Computed values

[DFT-PBEsol] CoWP (Pnma, orthorhombic), -2.4% biaxial strain in the (001) plane: near-Fermi-level density of states (DOS, window half-width ≈ 0.4 eV) = 0.662 states/eV per atom
[GFN1-xTB (tight binding)] diamond-cubic germanium: near-Fermi-level density of states (DOS, window half-width ≈ 0.4 eV) = 0.063 states/eV per atom